{"compound": "Co₁₇P₈", "space_group": "Fm3̄m", "method": "r2SCAN", "bulk modulus B [GPa]": 238}
{"compound": "BIrLa", "space_group": "P2₁/c", "method": "PBEsol", "bulk modulus B [GPa]": 119}
{"compound": "Ca₂Se₃TeY₂", "space_group": "R3̄m", "method": "r2SCAN", "bulk modulus B [GPa]": 61}
{"compound": "KNaPtTe", "space_group": "Pmmn", "method": "r2SCAN", "bulk modulus B [GPa]": 26}
{"compound": "O₂Zr", "space_group": "P4₂/nmc", "method": "r2SCAN", "bulk modulus B [GPa]": 188, "measured": "O2Zr (phase not stated): bulk modulus 212 GPa"}
{"compound": "MnP-type IrSi", "space_group": "Pnma", "method": "PBEsol", "bulk modulus B [GPa]": 233}
{"compound": "AlPSi₂", "space_group": "R3m", "method": "r2SCAN+rVV10", "bulk modulus B [GPa]": 94}
{"compound": "Mn₃O₆Sc", "space_group": "Ibca", "method": "r2SCAN", "bulk modulus B [GPa]": 177}
{"compound": "F₆Ge₂Zn", "space_group": "P3̄", "method": "r2SCAN", "bulk modulus B [GPa]": 8}
{"compound": "Co₅Pt", "space_group": "R3̄m", "method": "r2SCAN", "bulk modulus B [GPa]": 221}
{"compound": "Mg3Ga9O16", "space_group": "P-4m2", "method": "r2SCAN", "bulk modulus B [GPa]": 184}
{"compound": "YZr3Mn4Fe16", "space_group": "P-43m", "method": "r2SCAN", "bulk modulus B [GPa]": 132}
{"compound": "AlInS₂", "space_group": "Cc", "method": "r2SCAN+rVV10", "bulk modulus B [GPa]": 25}
{"compound": "Na₂NiO₄Ti", "space_group": "Pbcm", "method": "r2SCAN+U", "bulk modulus B [GPa]": 126}
{"compound": "GeNi₄Si₃", "space_group": "Pm", "method": "r2SCAN", "bulk modulus B [GPa]": 172}
{"compound": "FeIrMg₂O₆", "space_group": "R3", "method": "r2SCAN", "bulk modulus B [GPa]": 174}